At the r2SCAN meta-GGA level, C2HN3 (space group Cc, #9) shows a density of 3.32 g/cm³, an energy above competing phases of 411 meV/atom and a cohesive energy of 5.00 eV/atom. At the GGA-PBE level, the calcium osmium beryllium hydride CaOsBeH6 (space group R3m, #160) shows a density of 4.88 g/cm³, an energy above competing phases of 94 meV/atom and a cohesive energy of 3.32 eV/atom. According to r2SCAN+rVV10, PtZnSn intermetallic (space group Pnma, #62) has a density of 12.00 g/cm³, an energy above competing phases of 71 meV/atom, a cohesive energy of 4.19 eV/atom and a states at Fermi level of 0.37 per eV per atom. Experiment gives BiNbO4 (phase not stated) a density of 7.297 g/cm³ (from XRD lattice parameters). According to r2SCAN meta-GGA, triclinic BiNbO4 has a density of 7.36 g/cm³, an energy above competing phases of 8 meV/atom and a cohesive energy of 5.64 eV/atom. According to r2SCAN+rVV10, the cesium sodium niobium sulfide Cs2NaNbS4 (space group I-42m, #121) has a density of 3.39 g/cm³, an energy above competing phases of 66 meV/atom and a cohesive energy of 4.12 eV/atom. According to r2SCAN+rVV10, the strontium platinum zinc germanide Sr3PtZn2Ge3 (space group P-6m2, #187) has a density of 6.16 g/cm³, a cohesive energy of 3.76 eV/atom and a states at Fermi level of 0.556 per eV per atom. According to r2SCAN meta-GGA, LaMgSi2 (space group I41/amd) has a density of 4.21 g/cm³, an energy above competing phases of 39 meV/atom, a cohesive energy of 4.33 eV/atom and a states at Fermi level of 0.41 per eV per atom. At the r2SCAN+rVV10 level, the magnesium cadmium antimonide MgCd2Sb2 (space group P-3m1, #164) shows a density of 6.22 g/cm³, an energy above competing phases of 22 meV/atom, a cohesive energy of 2.20 eV/atom and a states at Fermi level of 0.14 per eV per atom.